Simulation summary

formula & symmetry & case & method & elastic strain energy [meV atom⁻¹] & longitudinal stress in uniaxial tension (+) or compression (−) [GPa] \\
\hline
Se$_{7}$TeZn$_{8}$ & R3m & ε_[0001] = +1.5%, uniaxial & Stillinger-Weber (force field) & 1.353 & 1.245 \\